First-principles data

Hf$_{2}$O$_{6}$SnSr [P4/mmm] by HSE06@PBE => theoretical band gap 4.2 eV
CGe$_{3}$Si$_{3}$Sn [Cm], -2.25% biaxial strain in the (001) plane, other dimensions held by PBE => theoretical band gap 0.2 eV
ZnC6 [P6/mmm], on the lattice of AgC6 by r2SCAN+rVV10 => theoretical band gap 0.0 eV
Heusler Co$_{2}$MnSi [Fm-3m], on the lattice of MnCo2Ge by PBEsol => theoretical band gap 0.0 eV [expt.: unstrained Co2MnSi (full-Heusler, Fm-3m): band gap = 0 eV (metallic, no gap)]
AgO$_{2}$Sb [C2/m] by PBEsol => theoretical band gap 1.6 eV
HfO$_{8}$Si$_{2}$Sn [Immm] by rSCAN => theoretical band gap 3.0 eV
SnGe4Si [C2], +5.4% shear strain between [100] and [010] by mBJ => theoretical band gap 0.4 eV
HfO$_{8}$Zr$_{3}$ [P-4m2] by GW (G₀W₀@PBEsol) => theoretical band gap 5.7 eV
BrHgPSr [Pmm2] by HSEsol => theoretical band gap 1.3 eV
SnWO5 [I4mm], at 5 GPa by vdW-DF-cx => theoretical band gap 1.8 eV
Cl$_{6}$KLiW [F-43m] by WC => theoretical band gap 0.0 eV
AlN$_{3}$ScY [P3m1], +2.4% uniaxial strain along [1-100], other dimensions held by HSE06 => theoretical band gap 1.3 eV